crystal	symmetry	case	functional	remark	largest atomic shift in the host crystal [Å]
Nb13W3	Amm2	neutral Nb vacancy (site 3 of 7), 32-atom cell	DFT-r2SCAN	-	0.126
Cd6SnO8	Fm-3m	neutral O interstitial, 30-atom cell	DFT-r2SCAN	-	1.101
In7GaSb8	Pmm2	neutral H interstitial, 32-atom cell	DFT-r2SCAN	-	0.526
Zr2MoB6	P6/mmm	neutral interstitial B, periodic cell with 27 atoms	DFT-r2SCAN	-	0.308
CsBeBr3	R3m	neutral Cu interstitial, 35-atom cell	DFT-PBEsol	-	0.661
Zr4N3	C2/m	neutral H interstitial defect, periodic cell with 42 atoms	DFT-r2SCAN	-	0.014
Zr2Sn3S3Se7	Cm	neutral F interstitial defect, periodic cell with 30 atoms	r2SCAN+D3(BJ)	-	2.119
RuPtGa2	P4/mmm	neutral Ru-site vacancy, periodic cell with 32 atoms	DFT-r2SCAN	-	0.067
B3N2As	I-4m2	neutral interstitial N, periodic cell with 30 atoms	DFT-r2SCAN	-	0.674
SrSnGeO5	C2/c	neutral interstitial O, periodic cell with 32 atoms	DFT-PBEsol	-	0.332
NaLaTi2O6 (sodium lanthanum titanate)	Pmn2_1	neutral Li interstitial defect, periodic cell with 40 atoms	DFT-r2SCAN	-	0.604
ScZr7	Immm	neutral O interstitial, 24-atom cell	DFT-r2SCAN	-	0.196
Au3Al2	R-3m	neutral Au interstitial, 35-atom cell	DFT-r2SCAN	-	1.302
ordered Sr0.5Ca0.5HfO3	Imm2	neutral interstitial O, periodic cell with 30 atoms	DFT-r2SCAN	-	0.565
ordered AlAs0.5Sb0.5	R-3m	neutral H interstitial defect, periodic cell with 28 atoms	DFT-r2SCAN	-	0.261
NbWS2Se2	Cm	neutral Cu interstitial defect, periodic cell with 24 atoms	r2SCAN+D3(BJ)	-	0.167
CuMn4GaSe8	I-4m2	neutral N interstitial defect, periodic cell with 28 atoms	DFT-PBEsol	-	0.816
CsMg4PAs2	P4/mmm	neutral P interstitial, 32-atom cell	DFT-PBEsol	-	0.170
TaWIr6	P-6m2	neutral H interstitial defect, periodic cell with 24 atoms	DFT-r2SCAN	-	0.077
Pt7Ni	Fm-3m	neutral O interstitial defect, periodic cell with 32 atoms	DFT-PBEsol	-	0.260
Ti6GaSn2	P31m	neutral C interstitial, 27-atom cell	DFT-r2SCAN	-	0.676
YPd6Sb4	P-6m2	neutral Xe interstitial defect, periodic cell with 33 atoms	DFT-r2SCAN	-	1.524
Au4InSi	P-1	neutral Au vacancy (site 3 of 4), 36-atom cell	DFT-PBEsol	doubtful: a reported test of magnetic order or of stability may not show what is said of it	0.986
MnRu2As	P4/mmm	neutral H interstitial defect, periodic cell with 32 atoms	DFT-r2SCAN	-	0.118